DFT results

When cleavage along the (10$\bar{1}$0) plane of hexagonal N1 Ta1 (space group P$\bar{6}$2m, hexagonal) (ε-phase structure, with a stepped cut in a cell of 2.91 × 10.40 Å) is calculated with r2SCAN+rVV10 on r2SCAN geometries (remark: not checked against measurements; r2SCAN probably overstates the clean faces' magnetism; may depend on the slab's thickness), the relaxed work of separation W$_{sep}$ for the lowest-energy structure found with r2SCAN (both surfaces combined) is 7.19 J/m2.
When the N-Y pair (N$_\text{O}$–Y$_\text{Zr}$) in Hf1 O4 Zr1 (space group Pc, monoclinic) (polar orthorhombic phase, Hf and Zr in alternate (001) planes, charge +1, spin 1/2, on the O site with 2 Hf and 1 Zr at a mean 2.11 Å, about C1 symmetry, nucleus: N with 1 O at 1.36 Å, 2 Hf at 2.16 to 2.23 Å and 1 Y at 2.62 Å, part of the defect and with the most spin) is calculated with HSE06, the ¹⁴N principal hyperfine coupling constant (smallest in magnitude) is -12.3 MHz, the ¹⁴N A-tensor eigenvalue of intermediate magnitude is -14.6 MHz, the ¹⁴N hyperfine A-tensor eigenvalue with the largest absolute value is 91.1 MHz and the core contribution to A$_{iso}$(¹⁴N) is -34.4 MHz.